Within rigid-ion Morse (force field), kyanite (Al<sub>2</sub>O<sub>5</sub>Si) ((001) biaxial strain, ε<sub>∥</sub> = +2%, ε<sub>⊥</sub> = 0) (remark: doubtful: a label or description may not fit the structure that was computed) is found to have an energy relative to the unstrained cell of 9.887 meV/atom and a mean in-plane stress, positive in tension of 8.261 GPa.
Within optPBE-vdW, tantalum arsenide (I4<sub>1</sub>md, no. 109) (under uniaxial strain of -1% in the [100] direction) is found to have an energy relative to the unstrained cell of 0.866 meV/atom and a uniaxial stress, positive in tension of -1.484 GPa.
AlInB8P6Sb4 (Pm) (+1% uniaxial strain along [010]) was studied in r2SCAN meta-GGA, where its energy relative to the unstrained cell equals 1.004 meV/atom and its uniaxial stress, positive in tension equals 2.012 GPa.
Within CHGNet 0.3.0 (machine-learned potential), Ag<sub>3</sub>Ba<sub>2</sub>CuO<sub>4</sub> (C2/m, no. 12) (+1.2% (001) biaxial strain) is found to have an energy relative to the unstrained cell of 0.900 meV/atom and a mean in-plane stress, positive in tension of 0.640 GPa.
Within PET-OMat-S (machine-learned potential), Ir<sub>2</sub>Ta (Cmmm, no. 65) (under uniaxial strain of -4.5% in the [100] direction) is found to have an energy relative to the unstrained cell of 29.41 meV/atom and a uniaxial stress, positive in tension of -13.62 GPa.
ordered Cd<sub>0.5</sub>Zn<sub>0.5</sub>Se<sub>0.875</sub>Te<sub>0.125</sub> (Pmm2, no. 25) ([001]–[100] shear strain: +4.5%) was studied in Stillinger-Weber (force field), where its energy relative to the unstrained cell equals 5.311 meV/atom and its shear stress equals 1.481 GPa.
Within GGA-PBEsol, TaNb3As2P2 (Cm) (+0.75% biaxial strain in the (001) plane) is found to have an energy relative to the unstrained cell of 1.392 meV/atom and a mean in-plane stress, positive in tension of 2.018 GPa.
Within rVV10, xenon (Im-3m, no. 229) ([001]–[110] shear strain: +1.2%) is found to have an energy relative to the unstrained cell of 0.143 meV/atom and a shear stress of 0.067 GPa.
Within Stillinger-Weber (force field), cadmium selenide (P4<sub>2</sub>/mnm, no. 136) (+3% (100) biaxial strain) is found to have an energy relative to the unstrained cell of 13.35 meV/atom and a mean in-plane stress, positive in tension of 2.361 GPa.
NaGaCr2O8 (C2/m) (+2.4% biaxial strain in the (100) plane) was studied in GGA-PBEsol, where its energy relative to the unstrained cell equals 4.375 meV/atom and its mean in-plane stress, positive in tension equals 2.354 GPa.
Within SevenNet-l3i5 (machine-learned potential), C<sub>2</sub>Hf<sub>3</sub>Sb (P6<sub>3</sub>/mmc, no. 194) (-1.5% (0001) biaxial strain) is found to have an energy relative to the unstrained cell of 6.758 meV/atom and a mean in-plane stress, positive in tension of -4.621 GPa.
In<sub>2</sub>OSr<sub>6</sub> (Fm-3m, no. 225) ([111] axis strained by +1%, remaining dimensions unchanged) was studied in MACE-MPA-0 (machine-learned potential), where its energy relative to the unstrained cell equals 0.552 meV/atom and its uniaxial stress, positive in tension equals 0.516 GPa.
Au8In2Bi (P-1) (+0.8% biaxial strain in the (100) plane) was studied in MACE-MPA-0 (machine-learned potential) (remark: doubtful), where its energy relative to the unstrained cell equals 0.316 meV/atom and its mean in-plane stress, positive in tension equals 0.301 GPa.
Within PET-OMAD-S+D3(BJ) (machine-learned potential), GaInMgO<sub>4</sub> (R3m, no. 160) (+0.8% (0001) biaxial strain) is found to have an energy relative to the unstrained cell of 1.215 meV/atom and a mean in-plane stress, positive in tension of 2.149 GPa.
Within SevenNet-l3i5 (machine-learned potential), ordered Sn<sub>0.1875</sub>Ge<sub>0.75</sub>Si<sub>0.0625</sub> (R3m, no. 160) (-1.6% (0001) biaxial strain) is found to have an energy relative to the unstrained cell of 3.860 meV/atom and a mean in-plane stress, positive in tension of -1.554 GPa.
ordered Ba<sub>0.5</sub>Sr<sub>0.5</sub>MgSi (P4mm, no. 99) (under uniaxial strain of -3.6% in the [100] direction) was studied in MACE-MPA-0 (machine-learned potential), where its energy relative to the unstrained cell equals 7.551 meV/atom and its uniaxial stress, positive in tension equals -2.421 GPa.
ScAuAl (P-62c) (-1.6% biaxial strain in the (10-10) plane) was studied in r2SCAN meta-GGA (remark: doubtful: the k-mesh, or the interpolation on it, may be too coarse), where its energy relative to the unstrained cell equals 5.625 meV/atom.
hafnium oxide (Pbcn, no. 60) (under uniaxial strain of -1.5% in the [001] direction) was studied in MS-PBEl, where its energy relative to the unstrained cell equals 2.089 meV/atom and its uniaxial stress, positive in tension equals -3.391 GPa.
Within GGA-PBEsol, Hf<sub>3</sub>NbO<sub>8</sub> (Cmmm, no. 65) ([001] axis strained by +2%, remaining dimensions unchanged) is found to have an energy relative to the unstrained cell of 5.054 meV/atom and a uniaxial stress, positive in tension of 7.706 GPa.
Within CHGNet 0.3.0 (machine-learned potential), CoN (F-43m) (+1% biaxial strain in the (110) plane) is found to have an energy relative to the unstrained cell of -0.327 meV/atom and a mean in-plane stress, positive in tension of 0.070 GPa.
Cd<sub>3</sub>S<sub>2</sub>Se<sub>4</sub>Zn<sub>3</sub> (Pm, no. 6) ((001) biaxial strain, ε<sub>∥</sub> = +1.6%, ε<sub>⊥</sub> = 0) was studied in Stillinger-Weber (force field), where its energy relative to the unstrained cell equals 6.161 meV/atom and its mean in-plane stress, positive in tension equals 2.501 GPa.
Within r2SCAN meta-GGA, Ta5Ga3 (I4/mcm) (+1.6% biaxial strain in the (110) plane) (remark: doubtful) is found to have an energy relative to the unstrained cell of 9.628 meV/atom.
Within MS0, SnCd3STe3 (P3m1) (-0.8% biaxial strain in the (11-20) plane) is found to have an energy relative to the unstrained cell of 0.656 meV/atom and a mean in-plane stress, positive in tension of -0.432 GPa.
Within GGA-PBEsol, AgCu2BiF8 (I-4) (-3.6% uniaxial strain along [110], other dimensions held) is found to have an energy relative to the unstrained cell of 10.27 meV/atom and a uniaxial stress, positive in tension of -6.016 GPa.
C<sub>6</sub>H<sub>4</sub>F<sub>8</sub>N<sub>2</sub>O<sub>6</sub> (P-1, no. 2) (+0.8% (100) biaxial strain) was studied in rVV10, where its energy relative to the unstrained cell equals 0.137 meV/atom and its mean in-plane stress, positive in tension equals 0.205 GPa.
Co<sub>2</sub>ILiO<sub>6</sub> (R3, no. 146) (+1.5% (10-10) biaxial strain) was studied in r2SCAN meta-GGA, where its energy relative to the unstrained cell equals 2.923 meV/atom and its mean in-plane stress, positive in tension equals 3.468 GPa.
MoNb<sub>3</sub>Ru<sub>2</sub> (P4/mmm, no. 123) (under uniaxial strain of +0.75% in the [001] direction) was studied in MS0, where its energy relative to the unstrained cell equals 0.678 meV/atom and its uniaxial stress, positive in tension equals 2.268 GPa.
CuNiRh<sub>4</sub> (P3m1, no. 156) ([0001] axis strained by -2.4%, remaining dimensions unchanged) was studied in GGA-PBEsol (remark: doubtful), where its energy relative to the unstrained cell equals 9.845 meV/atom.
Within MACE-MPA-0 (machine-learned potential), La<sub>2</sub>Mo<sub>4</sub>O<sub>15</sub> (P2<sub>1</sub>/c, no. 14) (-0.5% (001) biaxial strain) is found to have an energy relative to the unstrained cell of 0.171 meV/atom and a mean in-plane stress, positive in tension of -0.338 GPa.
Within MACE-MPA-0 (machine-learned potential), WGe2 (I4/mmm) (-2.4% biaxial strain in the (110) plane) is found to have an energy relative to the unstrained cell of 27.75 meV/atom and a mean in-plane stress, positive in tension of -12.88 GPa.
gray arsenic (R-3m, no. 166) (-2.4% (0001) biaxial strain) was studied in rev-vdW-DF2, where its energy relative to the unstrained cell equals 10.57 meV/atom and its mean in-plane stress, positive in tension equals -2.955 GPa.
Within GGA-PBEsol, ordered CuIn<sub>0.5</sub>Al<sub>0.5</sub>O<sub>2</sub> (P2/m, no. 10) ((100) biaxial strain, ε<sub>∥</sub> = +1%, ε<sub>⊥</sub> = 0) is found to have an energy relative to the unstrained cell of 2.551 meV/atom and a mean in-plane stress, positive in tension of 3.772 GPa.